Simulation summary

compound	space group	system	functional	remark	result
gas-phase reaction Al(iPr-amd)Cl2 → Al(CH3)Cl2 + CH3CH(CH3)NCNCH(CH3)CH3	-	iPr-amd: N,N'-diisopropylacetamidinate	rev-vdW-DF2//PBE0-D3(BJ)	the same calculation in ωB97M-V missed its lab check on main-group barriers; the saddle lies below the separated products; a bond opens before this saddle, over an unknown barrier	single-step activation enthalpy at 298 K 226.6 kJ mol⁻¹
Si2(ads) → 2 Si(ads) on Rh(211)	-	-	harmonic transition-state theory on rev-vdW-DF2	this method missed its lab check on barriers; the barrier may be too low, as DFT didn't follow the whole path	log10 of the reverse rate constant in s⁻¹ at 300 °C, per site at unit coverages 5.9
non-crystalline HfO2 with 6.7 surface OH groups per square nanometer	-	HfI4 adsorbed on a full inhibitor layer of butanethiol (bound by BuSH + OH* → C4H9S* + H2O; 3.3 per nm²), less one molecule per cell,, 1.19 nm² cell	transition-state theory on HSE06-D3(BJ)//r2SCAN+rVV10	not checked against measurements; one patch of a glass that a learned potential made; with estimated vibrations	kB T² d ln k_des/dT for molecular desorption at 250 °C 2.04 eV; log10 of the molecular desorption rate constant in s⁻¹ at 150 °C -5.4; log10 of the molecular desorption rate constant in s⁻¹ at 250 °C -0.7; log10 of the molecular desorption rate constant in s⁻¹ at 350 °C 2.4
Ag6/Cu(100)	-	lowest form found, unreacted with the surface	PBEsol	the same calculation in r2SCAN+rVV10 missed its lab check; a larger cell may hold a lower, longer shape	cluster binding energy per atom vs. separated adatoms on the surface (positive = bound) 0.23 eV; energy to remove one atom from the cluster as an isolated adatom 0.33 eV; excess energy per atom relative to the bulk metal 0.09 eV; per-atom atomisation energy of the adsorbed cluster into gas-phase atoms, leaving the clean slab 3.00 eV; dissociation energy into adsorbed 4-atom and 2-atom clusters 0.33 eV; dissociation energy into adsorbed 3-atom and 3-atom clusters 0.35 eV
Ge-Te bond breaking by HF(aq) in GeTe modeled as a GeH2(OH)-TeGeH3 cluster	-	3 further explicit waters, etchant at 1 mol/L, associative path	r2SCAN-D4/SMD//B3LYP-D4	this method missed its lab check	Gibbs free energy of activation ΔG‡ at 25 °C for the greatest climb from the reactants or any previously reached minimum 61.8 kJ mol⁻¹; decadic logarithm of the Eyring–Polanyi rate per bond in s⁻¹ at 25 °C with etchant at 1 mol dm⁻³ 2.0
monoclinic (P21/c) HfO2 with Gd on 6.25% of the cation sites, Si on 3.12% of the cation sites and compensating vacancies on 1.56% of the O sites	-	stress-free, one quasi-random Hf29Gd2SiO63 cell	r²SCAN	not checked against measurements	minimum pseudocubic lattice parameter 5.144 Å; pseudocubic lattice parameter bpc, with apc ≤ bpc ≤ cpc 5.182 Å; longest pseudocubic axis 5.338 Å
gaseous IrF4	-	name: iridium tetrafluoride	binary-encounter-Bethe (BEB) theory on Hartree-Fock orbitals with an ωB97M-V threshold	not checked against measurements; Hartree-Fock's electronic state may differ from DFT's	σ_max (total electron-impact ionization) 7.47 Å²; incident electron energy at maximum ionization cross section 122 eV
bare (010) surface of NiSi (space group Pnma, b < a and b < c)	-	Cl atom (bonded to Hf) of intact adsorbed HfCl4, coverage 0.89 per nm²	r2SCAN ΔSCF on r2SCAN+rVV10 geometries	its lab check passed, but had no case like this; the thin slab distorts; the surface is metastable, as it has a lower form	EB(Cl 2p3/2) (EF = 0, calibrated to one experimental line) 198.79 eV
interstitial H near the interface of nitrided SiO2 on 4H-SiC(11-20)	-	6.8 Å into the 4H-SiC from interface 2, bonded to 1 C at charge +1, bonded to 4 Si at charge -1	HISS	one site in one model; the same calculation in HSE06 missed its lab check	effective correlation energy U_eff at charge state 0 -1.26 eV
rutile SnO2	P42/mnm	interstitial Ti	HSE06	a lower state may be missing; this method missed its lab check on levels	ZPL (h⁺ capture at q = +3) 1.93 eV; reorganization energy for hole capture by the q = +3 defect 1.11 eV; average phonon energy ⟨ħω⟩ for hole trapping at a defect of charge +3 70 meV; lower bound to the Huang-Rhys S factor for hole capture at a centre in charge state +3 15.8; classical barrier height Eb for nonradiative h⁺ capture at q = +3 0.15 eV; luminescence band maximum for radiative capture of a hole by the defect with charge +3 0.82 eV
gas-phase reaction HfI4 + cyclo[OSiH2OSiH2] → Hf(OSiH2OSiH2I)I3	-	second reactant: a molecular model of a siloxane ring of two Si; surface modeled: silica	PBE0-D3(BJ)//ωB97X-D3(BJ)	not checked against measurements; the new group bends back onto the metal, which a surface may not allow; the bond is only partly broken in the product	ΔH_rxn at 298 K -129.6 kJ mol⁻¹
LiAl3	Pm-3m	V_AlV_Li	PBEsol + transition-state theory with r2SCAN vibrations	the same calculation in r2SCAN missed its lab check on diffusion in compounds; its lowest form is 2 × Li vacancy plus Li on Al's site	log10(D_defect / cm² s⁻¹) at 300 °C -7.4
pseudomorphic Fe/TiC(100) with a clean substrate surface	-	-	rev-vdW-DF2	the same calculation in r2SCAN+rVV10 missed its lab check on wetting	differential formation energy per atom of monolayer 1, unstrained bulk metal reference (wetting if negative) 1.10 eV; differential formation energy per atom of monolayer 2 (reference: unstrained bulk metal) -0.51 eV; differential formation energy per atom of monolayer 3 (reference: unstrained bulk metal) 0.24 eV; excess surface energy of the monolayer-covered substrate over the bare substrate, bulk-metal reference 1.89 J/m2; adsorption energy per atom of the first monolayer, free-atom reference (positive = exothermic) 3.93 eV
antipolar orthorhombic Pbca ZrO2 with a scandium cation fraction of 12.5% and a compensating oxygen-vacancy concentration of 3.12% of O sites	-	stress-free, one quasi-random Zr28Sc4O62 cell	r²SCAN	not checked against measurements	minimum pseudocubic lattice parameter 5.056 Å; pseudocubic lattice parameter bpc, with apc ≤ bpc ≤ cpc 5.123 Å; longest pseudocubic axis 5.230 Å
Si(100)(2×1) with two H atoms per dimer (one on each Si)	-	etch step (*Si)2(*SiH)SiH + HCl(g) → (*Si)(*SiH)SiHCl + *SiH (HCl breaking the Si-Si back bond; biaxially strained by +2%), 1.23 nm² cell	transition-state theory on HSE06-D3(BJ)//r2SCAN+rVV10 with a ωB97M-V cluster correction	r2SCAN+rVV10 missed its lab check on barriers	log10 of the rate of passage through the TS in s⁻¹ per free site from the gas-phase reactant at 1 Torr and 25 °C -16.9; log10 of the rate of passage through the TS in s⁻¹ per free site from the gas-phase reactant at 1 Torr and 250 °C -8.3; log10 of the rate of passage through the TS in s⁻¹ per free site from the gas-phase reactant at 1 Torr and 600 °C -3.6; log10 of the rate constant in s⁻¹ for reaction from the adsorbed state at 25 °C -10.9; log10 of the rate constant in s⁻¹ for reaction from the adsorbed state at 250 °C -1.1
beta-SiC	-	In-on-Si substitution, charge -1, no free-carrier scattering, 1e20 defects/cm³	HSE06 (partly with r2SCAN force constants) + T-matrix and Boltzmann transport	the same calculation in r2SCAN missed its lab check on dopants that give free carriers; the defect's scattering is probably a little low; from a small supercell, whose images affect the defect strongly	mean defect scattering rate of 2 THz phonons 1.1 ns⁻¹; mean defect scattering rate of 3 THz phonons 13 ns⁻¹; mean defect scattering rate of 4 THz phonons 280 ns⁻¹; mean defect scattering rate of 6 THz phonons 110 ns⁻¹; mean defect scattering rate of 8 THz phonons 68 ns⁻¹; mean defect scattering rate of 12 THz phonons 70 ns⁻¹